Simulation summary

Pb2Lu2O5 [P-4m2] by HSE06 => computed minimum direct band gap 2.95 eV, bandgap calculated with spin–orbit coupling (SOC) 2.72 eV